Calculations on Ba2Nb15O32 (No. 148) with DFT-r2SCAN (remark: without LO-TO splitting) yield a highest Γ-point phonon frequency of 784 1/cm.